{"compound": "Pb3Sn2HgTe6", "space_group": "C2/m", "method": "DFT (r2SCAN)", "electronic density of states near the Fermi level (within about 0.4 eV) [states/eV per atom]": 0.246}
{"compound": "NiRhF6", "space_group": "R-3", "system": "-1.2% isotropic strain within the (0001) plane", "method": "DFT (r2SCAN)", "total magnetic moment per atom [μB/atom]": 0.38}
{"compound": "TaWMoP3", "space_group": "R3", "method": "DFT (r2SCAN)", "heat of formation [eV/atom]": -0.70}
{"compound": "CaRhNiGe2", "space_group": "I-4m2", "method": "DFT (r2SCAN)", "ρ [g/cm3]": 6.739, "average distance from each atom to its closest neighbor [Å]": 2.555, "lattice constant a [Å]": 4.052, "c-axis lattice parameter [Å]": 10.41, "mean bond length between the Ge site and its 5 nearest neighbours [Å]": 2.447}